According to r2SCAN, Ga2NiAc in Cmmm, orthorhombic has a hyperbolic window width of 0.00 eV and a mean imaginary dielectric constant ε₂ due to interband transitions at wavelengths of 800 to 2500 nm of 31.
At the r2SCAN level, InAgPtBa6 in P312, trigonal shows a 5s orbital population per In atom (occupied states) of 1.8, an occupied In 5s band center relative to the Fermi level of -5.09 eV, a 5p orbital population per In atom (occupied states) of 3.2 and an occupied In 5p band center relative to the Fermi level of -0.86 eV.
According to r2SCAN, Ga3ZnBa2Ge4 in P-4m2, tetragonal has a 400–700 nm absorption cross section per volume of a sphere in water in the small-particle limit of 11 μm²/μm³ and a 700–1350 nm absorption cross section per volume of a sphere in water in the small-particle limit of 4.9 μm²/μm³.
According to r²SCAN shifted to the HSE06 gap, Ba2SnO2Se2 in I4/mmm has a n∞ of 2.40, a high-frequency dielectric constant ε∞ of 5.77, an optical constant n at 589 nm of 2.47, a birefringence in the long-wavelength limit of 0.292, a Δn(589 nm) of 0.333 and a direct-transition absorption onset at α = 1 × 10⁴ cm⁻¹ of 1.48 eV.